Calculated properties

## orthorhombic antipolar HfO2 (space group No. 61, Pbca) containing tin on 37.5% of its cation sites, relaxed lattice parameters and positions (zero stress), one Hf20Sn12O64 SQS, no configurational averaging
DFT-LDA results
remark: not checked against measurements; the monoclinic phase is strongly distorted
energy relative to the monoclinic phase: 24.8 meV per formula unit